Crystal & System & Method & Si-I distance in the transition state (breaking bond) [Å] & Magnitude of the transition state's imaginary frequency (rigid slab) [cm-1] & Net Bader charge on the adsorbate in the transition state [e] & Zero-point correction to the forward barrier [eV] \\
\hline
dissociation of adsorbed SiH$_2$I$_2$ into SiH$_2$I* and I* on Si-terminated CoSi$_2$(111) bearing 3.6 CO per nm² & surface cell area 1.12 nm² & rev-vdW-DF2 & 2.63 & 93 & -0.06 & -0.04 \\